Simulation summary

diamond cubic Si, chromium at an interstitial site (Cr_i), charge +1, spin 5/2, about Td symmetry, nucleus: Si with 4 Si at 2.33 to 2.35 Å, 4.8 Å from the atom with the most spin, mean of 4 alike / r²SCAN on HSE06 geometries (remark: the isotropic part lacks core polarization) / isotropic part of the ²⁹Si hyperfine tensor: -3.69 MHz / ²⁹Si anisotropic hyperfine parameter b (with A∥ = a + 2b): -0.27 MHz